Computed values

| crystal | space group | system | method | remark | E$_{vac}$ − E$_F$ [eV] |
|---|---|---|---|---|---|
| SrAuZn$_3$ | I4mm | (100) surface, 4.3 Å film | HISS | - | 3.14 |
| SrPd$_2$Au$_4$ | I4/mmm | (100) surface, 7.0 Å film | r2SCAN+SOC | - | 4.53 |
| NbNi$_2$Al$_3$ | P4/mmm | (110) surface, 6.0 Å film | WC | - | 4.37 |
| BaSr4Ca8 | C2/m | (100) surface, 6.3 Å film | DFT-LDA | - | 1.48 |
| Ag2Sn | - | (100) film, about 7 Å thick, with In for the outermost Sn | DFT-LDA | doubtful | 4.38 |
| SrMgZn | - | (001)-cut slab, about 8 Å thick (on the ordered crystal's own axes), with Eu for the outermost Sr | optPBE-vdW | - | 2.64 |
| YPtPdIn | F-43m | (110) surface, 9.5 Å film | r2SCAN meta-GGA | - | 3.58 |
| Ir$_2$NiGe$_4$ | - | (001)-cut slab, about 11 Å thick (on the ordered crystal's own axes), with Pt for the outermost Ir | HSE06 hybrid DFT | - | 4.85 |
| La$_2$Rh$_3$Ge | P6$_3$/mmc | (10$\bar{1}$0) surface, 14.6 Å film | HISS | - | 2.88 |
| V$_4$Mo | - | (0001)-cut slab, about 9 Å thick ({111} on the underlying cubic axes) | r2SCAN meta-GGA | - | 3.70 |
| Ta$_2$MoGe$_2$Si$_4$ | C2 | (001) surface, 13.2 Å film | HISS+SOC | - | 4.28 |
| Ta$_8$Ni | I4/mmm | (110) surface, 20.2 Å film | optB88-vdW | - | 4.53 |